DFT results

1. CdIn2GeN4 in I-42m, no. 121: r2SCAN+rVV10 mass per unit volume 6.88 g/cc, energy relative to competing phases 12 meV atom⁻¹, atomisation energy per atom 3.86 eV per atom
2. YPt5Al2 in I4/mmm, no. 139: r2SCAN mass per unit volume 14.65 g/cc, energy relative to competing phases -45 meV atom⁻¹, DOS at E_F 0.20 per eV per atom
3. Ba2BiInSe5 in Cmc21: HSE06 theoretical smallest valence-to-conduction band separation at the same k-point 2.14 eV, mass per unit volume 5.92 g/cc, energy relative to competing phases -14 meV atom⁻¹; vs observed: density 6.049 g/cm³ (single crystal, 293 K, X-ray density, single-crystal X-ray diffraction)
4. NbVO4 in C2/m, no. 12, temperature: 300: Boltzmann equation in the hybrid HSE06 (remark: without scattering by spins) mean phonon thermal conductivity at 300 K from Boltzmann transport with the HSE06 hybrid functional 9.87 W m⁻¹ K⁻¹, smallest principal value of the HSE06 BTE lattice thermal conductivity tensor at 300 K 7.36 W m⁻¹ K⁻¹, highest-to-lowest directional ratio of lattice thermal conductivity κ_l at 300 K obtained by solving the BTE with HSE06 1.83
5. BaCa2O3 in P-3m1, no. 164: r2SCAN aa component of the lattice thermal conductivity tensor at 300 K (BTE with r2SCAN force constants) 4.32 W m⁻¹ K⁻¹, b-axis lattice thermal conductivity at 300 K from the Boltzmann transport equation with r2SCAN 4.32 W m⁻¹ K⁻¹, c-axis lattice thermal conductivity at 300 K from the Boltzmann transport equation with r2SCAN 3.29 W m⁻¹ K⁻¹, phonon mean-free-path at a normalised accumulated thermal conductivity of 0.5 at 300 K (Peierls–Boltzmann equation, r²SCAN) 9.3 nm, κ_L (avg., isotopically pure, 300 K, r2SCAN-BTE) 4.00 W m⁻¹ K⁻¹, 4ph scattering rate Γ_4ph normalised by the total rate for heat-carrying modes at 300 K (BTE with r2SCAN force constants) 9.7 %
6. CaCu3Sn4O12 in Im-3, no. 204, gap: HSE06, wavelength: 289, period: 117, width: 35, height: 175: r2SCAN+U with the gap of HSE06, with independent particles n (film, λ = 289 nm) 2.54, k_film(289 nm) 0.41
7. Sr5W2N7 in P-1: r2SCAN (remark: without LO-TO splitting) ω_max(Γ) 902 cm⁻¹
8. Al2TeS2 in I41md, no. 109: HSE06 magnetic moment per atom 0.00 Bohr magnetons per atom